DFT results

According to r²SCAN, the (11-20) surface of Ca2LaAg2Ge2 (space group R-3m) (9.1 Å film) has a DOS within ~0.2 eV of E_F of 0.399 states/eV per atom.

At the MVS level, a gallium substitutional on aluminum (Ga(Al)) (site 5 of 5) in ordered AlP0.8Sb0.2 (space group Cm) (on 1 of 25 sublattice sites) shows a calculated widest gap in the density of states around E_F of 1.177 eV and a calculated highest occupied to lowest unoccupied eigenvalue gap of 1.177 eV.

At the r²SCAN level, Fe5Co (space group P2/m) shows a lattice parameter along the a axis of 4.020 Å, a lattice parameter b of 2.846 Å, a length of lattice vector c of 6.369 Å, a mass per unit volume of 8.117 g cm⁻³, a mean nearest-neighbor separation of 2.453 Å and a Co–neighbour distance averaged over the 8 closest atoms of 2.453 Å.

At the r²SCAN level, the (10-10) facet of CsNa2Bi (space group P-3m1) (9.7 Å thin film) shows an IP of 1.80 eV.

According to r²SCAN, a mercury substitutional on aluminum (Hg(Al)) in V3Al (space group Pm-3n) (on 1 of 8 sublattice sites) has an energy of substitution of 1.32 eV.

According to GGA-PBEsol, an aluminum substitutional on zinc (Al(Zn)) (site 2 of 3) in Ca2Pt3PdZn4 (space group C222) (on 1 of 12 sublattice sites) (remark: doubtful: it relaxed to a cell whose proportions differ from the given one's by over 8%) has an energy of substitution of -0.86 eV.

According to SCAN+rVV10, MgHfPd2 (space group P63/mmc) has a DOS within ~0.4 eV of E_F of 0.554 states/eV per atom.

At the BLYP level, Mn2Pd3 (space group I4/mmm) (remark: not the ground state; doubtful: it includes the strain energy of another functional's geometry) shows an E_f of -0.25 eV atom⁻¹.